DFT results

Crystal, Space group, Functional, Remark, Volume [Å³/atom]
Cr₃MoAs₄, "P2/m, No. 10", MACE-MPA-0 (machine-learned potential), doubtful: it relaxed to a cell whose proportions differ from the given one's by over 8%, 16.2